Calculations on the initial uptake of tricarbonyl(cycloheptatriene)molybdenum with no inhibitor on TiN(100) (bare) versus OH-terminated a-Al2O3 at 7.2 per nm² (precursor pressure of 10 Pa) with transition-state theory on rev-vdW-DF2//r2SCAN+rVV10 (no better than guessing on published processes) (remark: this method missed its lab check on sticking probabilities; first steps on ideal surfaces, not a film's selectivity; one patch of a glass that a learned potential made; the limits are for a further step that takes 1 s or no time; the slab has a lower form; this approach missed its lab check on selectivity; uptake on TiN(100) may be too high) yield a lower bound on log₁₀(r_TiN(100)/r_Al2O3) at 150 °C of 11.1, a lower bound on log₁₀(r_TiN(100)/r_Al2O3) at 250 °C of 8.4, an upper limit of log10 of the uptake rate on TiN(100) over that on Al2O3 at 150 °C of 12.3 and an upper limit of log10 of the uptake rate on TiN(100) over that on Al2O3 at 250 °C of 11.2.